DFT results

amorphous oxide with a metal composition of In:Ga:Zn = 2:3:1, O atom (neighbours Ga at 1.86 Å (which has 4 O), Zn at 1.91 Å (4 O), In at 2.11 Å (5 O)), quenched structure 7, no defects, broadening of 1 eV, energy axis shifted so the ZnO peak matches experiment | r2SCAN with half a core hole (remark: such values missed their lab check; a learned potential made the glass) | O K-edge onset energy (σ = 0.25 Mb): 532.18 eV | intensity-weighted mean energy of the O K-edge absorption (528–548 eV): 538.97 eV | photon energy of the 1st of 3 absorption maxima at the oxygen K edge: 534.7 eV | energy of the 2nd of 3 peaks in the O K-edge XANES: 537.1 eV | O K-edge XANES peak position (peak 3 of 3): 546.3 eV
indium gallium oxide (amorphous, 1 In per 5 Ga), O atom (neighbours Ga at 1.83 Å (which has 4 O), Ga at 1.88 Å (4 O), Ga at 1.92 Å (4 O); 2.42 Å from the defect) at an O vacancy (charge +2; the missing O was bonded to 3 Ga; nearest metals Ga at 2.2 Å, Ga at 2.6 Å, Ga at 2.9 Å, Ga at 3.1 Å and Ga at 3.1 Å), broadened by 1 eV, energy scale aligned to the experimental peak of ZnO | r2SCAN with a full core hole (remark: such values missed their lab check; a learned potential made the glass) | O K-edge onset energy (σ = 0.25 Mb): 533.01 eV | intensity-weighted mean energy of the O K-edge absorption (528–548 eV): 538.73 eV | photon energy of the 1st of 2 absorption maxima at the oxygen K edge: 536.4 eV | energy of the 2nd of 2 peaks in the O K-edge XANES: 543.4 eV